First-principles data

acetic-acid-assisted hydrolysis of the Si-O bond in SiF$_{3}$-OSi(OH)$_{3}$, a cluster model of SiO$_{2}$, in aqueous solution (3 further explicit waters, etchant at 1 mol/L, associative path) was studied in r2SCAN-D4/SMD//B3LYP-D4 (remark: this method missed its lab check; in ωB97M-V/SMD it lies below a neighboring minimum, so is no barrier from that side), where its G(TS3, 2 H transfers) − ΣG(isolated reactants) at 25 °C equals 4.0 kJ mol⁻¹.

The $\mathrm{Sc_{Hf}}$-$\mathrm{V_{O}}$ complex in HfO$_{2}$ (Pca2$_{1}$) (in its lowest form at each charge) was studied in r2SCAN (remark: the supercell may bias an open shell's anisotropy; not checked against measurements), where its rate of change of formation energy with (001) in-plane biaxial tensile strain at charge 0 equals 44 meV/% and its slope of defect formation energy vs. axial tensile strain, uniaxial stress in the [100] direction, q = 0 equals 23 meV/%.

the elementary step HI_ad → H_ad + I_ad on the Ru(0001) surface in the presence of 6.9 coadsorbed CH$_{3}$ per nm² (1.02 nm² cell) was studied in r2SCAN+rVV10//rev-vdW-DF2 (remark: the same calculation in rev-vdW-DF2 missed its lab check on clean surfaces' barriers; the saddle has no imaginary mode on a rigid slab; the clean surface's value is doubtful; the saddle is mainly another motion than the bond's breaking; it binds differently on the clean surface), where its E$_{TS}$(covered) − E$_{TS}$(clean), both relative to the gas phase equals 0.86 eV.

the reaction Pt(CH3)2(CO)2* → Pt(CH3)2(CO)* + CO* on Si-terminated PtSi(011) (axes b < a < c) precovered with 3.8 CH3 per nm² (1.58 nm² cell) was studied in r2SCAN+rVV10//rev-vdW-DF2 (remark: the same calculation in rev-vdW-DF2 missed its lab check on clean surfaces' barriers), where its activation energy from the adsorbed reactant equals 0.20 eV, its transition-state energy referenced to the vapor-phase reactant equals -1.34 eV and its E$_{TS}$(covered) − E$_{TS}$(clean), both relative to the gas phase equals -0.10 eV.

TaF$_{5}$* + H* → TaF$_{4}$* + HF* at the Al-terminated (110) facet of Al$_{3}$Ta with 17.2 H per nm² already preadsorbed (1.4 nm² cell) was studied in r2SCAN+rVV10//rev-vdW-DF2 (remark: the same calculation in rev-vdW-DF2 missed its lab check on clean surfaces' barriers; the barrier may be too high, as the path starts above the reactants' lowest state; the surface itself rearranges; the layer rearranges into a higher form than its reference, and a lower one may exist; the search may have missed a lower arrangement of the layer; may include a further rebuilding of the surface; only an estimate, as no saddle converged; it binds differently on the clean surface), where its E$_{TS}$(covered) − E$_{TS}$(clean), both relative to the gas phase equals 3.51 eV.

The band of the antisymmetric N-C stretch of CH3 bonded to N (mixed with the rock of CH3 bonded to N; one mode per cell) at the reacting site after the step O-H* + SiMe2(NMe2)2 → O-SiMe2(NMe2)* + HNMe2 on low-cristobalite SiO$_{2}$(101) (single-silanol coverage: 4.9 nm⁻²) (1.6 nm² cell) was studied in rev-vdW-DF2 (remark: the product may have lower forms), where its avg. bond length (stretching bonds) equals 1.474 Å.

An In atom (bonded to 5 O at 2.02 to 2.27 Å) in amorphous In-Ga-Zn oxide (In:Ga:Zn = 10:1:1) (defect-free, quenched sample 6) was studied in r2SCAN (remark: such values missed their lab check, which had only other elements; a learned potential made the glass), where its ¹¹⁵In quadrupolar coupling constant C_Q equals -108 MHz and its EFG asymmetry parameter η equals 0.74.

Within ωB97M-V/SMD//B3LYP-D4, the aqueous cleavage of the Sc-N bond of Sc(OH)F(H2O)-NHSc(OH)2(H2O) (a cluster model of ScN) by HCl (3 further explicit waters, etchant at 1 mol/L, its parts already together, a path on which the metal first binds the new group) (remark: this method missed its lab check; includes the metal's uptake of water; the metal may hold too few waters; forms with a further bridge, which can be much lower, were left out) is found to have an electronic energy change on forming the reactant complex from the isolated reactants of -208.9 kJ mol⁻¹, an electronic energy of TS1 (Sc–Cl bond formation) relative to the isolated reactants of -181.5 kJ mol⁻¹, a ΔE$_{el}$ of the intermediate vs. separated reactants (scissile bond intact, new non-aqua ligand on the metal) of -207.6 kJ mol⁻¹, a relative electronic energy of transition state 2 (Sc-N scission and H transfer, separated reactants as zero) of -152.5 kJ mol⁻¹ and a product complex (PC) electronic energy relative to infinitely separated reactants of -257.9 kJ mol⁻¹.